| Crystal | Symmetry | System | Functional | Result | observed |
|---|---|---|---|---|---|
| CoVO4 | Cc | - | r²SCAN+U with independent particles and r²SCAN+U's gap, at long wavelengths | independent-particle refractive index in the long-wavelength limit 3.10 | - |
| HgZnSi₂As₄ | Pc | gap: own, wavelength: 1064, thickness: 500 | r²SCAN with independent particles and HSEsol's gap, at long wavelengths | independent-particle refractive index in the long-wavelength limit 3.38; Δn(ω→0) in the IPA 0.054 | - |
| Ca₃HgTi₄O₁₂ | P2₁/m | gap: own, wavelength: 589, thickness: 500 | r²SCAN with independent particles and r²SCANh's gap, at long wavelengths | independent-particle refractive index in the long-wavelength limit 2.33; Δn(ω→0) in the IPA 0.039 | - |
| Li₂Ca₇Mg₁₂P₁₂S₂ | P3m1 | gap: G0W0, wavelength: 589, thickness: 500 | r²SCAN with independent particles and G0W0's gap, at long wavelengths | independent-particle refractive index in the long-wavelength limit 2.45; Δn(ω→0) in the IPA 0.029 | - |
| Cu2Hg3Ga2S2Cl6 | P-1 | gap: own, wavelength: 1064, thickness: 500 | r²SCAN with independent particles and HSEsol's gap, at long wavelengths | independent-particle refractive index in the long-wavelength limit 2.15; Δn(ω→0) in the IPA 0.650 | - |
| iron monoxide | Ama2 | gap: HSE06, wavelength: 633, thickness: 200 | r²SCAN+U with independent particles and HSE06's gap, at long wavelengths | independent-particle refractive index in the long-wavelength limit 2.08; Δn(ω→0) in the IPA 0.061 | FeO (cubic, Fm-3m): refractive index 2.32 (at 589 nm, 298 K) |
| LiPdCrO₄ | P4₁22 | gap: HSE06, wavelength: 589, thickness: 200 | r²SCAN+U with independent particles and HSE06's gap, at long wavelengths | independent-particle refractive index in the long-wavelength limit 2.40; Δn(ω→0) in the IPA 0.031 | - |
| MoB₂O₆ | C2 | gap: HSE06, wavelength: 589, thickness: 500 | r²SCAN with independent particles and HSE06's gap, at long wavelengths | independent-particle refractive index in the long-wavelength limit 1.68; Δn(ω→0) in the IPA 0.040 | - |
| Ti₂PoO₆ | Pbcn | gap: HSE06, wavelength: 589, thickness: 500 | r²SCAN with independent particles and HSE06's gap, at long wavelengths | independent-particle refractive index in the long-wavelength limit 2.49; Δn(ω→0) in the IPA 0.125 | - |
| Ti2O3 | Immm | gap: own, wavelength: 390, thickness: 30 | r²SCAN+U with independent particles and r²SCAN+U's gap, at long wavelengths | independent-particle refractive index in the long-wavelength limit 2.31; Δn(ω→0) in the IPA 0.063 | - |
| lutetium sesquioxide | R-3c | gap: HSE06, wavelength: 1030, thickness: 500 | r²SCAN with independent particles and HSE06's gap, at long wavelengths | independent-particle refractive index in the long-wavelength limit 1.95; Δn(ω→0) in the IPA 0.045 | Lu2O3 (Ia-3): refractive index 1.93 (ceramic, at 532 nm) |
| lithium niobite (LiNbO₂) | - | gap: G0W0, wavelength: 1550, thickness: 500 | r²SCAN with independent particles and G0W0's gap, at long wavelengths | independent-particle refractive index in the long-wavelength limit 2.78; Δn(ω→0) in the IPA 0.947 | - |
| MnFe₂TiO₆ | R3 | gap: HSE06, wavelength: 589, thickness: 30 | r²SCAN+U with independent particles and HSE06's gap, at long wavelengths | independent-particle refractive index in the long-wavelength limit 2.47; Δn(ω→0) in the IPA 0.095 | - |
| bismuth chromite | R3c | gap: G0W0, wavelength: 193, thickness: 500 | r²SCAN+U with independent particles and G0W0's gap, at long wavelengths | independent-particle refractive index in the long-wavelength limit 2.58; Δn(ω→0) in the IPA 0.054 | - |
| Rb2HfO3 | P21 | gap: HSE06, wavelength: 470, thickness: 500 | r²SCAN with independent particles and HSE06's gap, at long wavelengths | independent-particle refractive index in the long-wavelength limit 1.68; Δn(ω→0) in the IPA 0.030 | - |
| Mg₆TaO₈ | Cmme | gap: G0W0, wavelength: 589, thickness: 500 | r²SCAN with independent particles and G0W0's gap, at long wavelengths | independent-particle refractive index in the long-wavelength limit 1.83; Δn(ω→0) in the IPA 0.214 | - |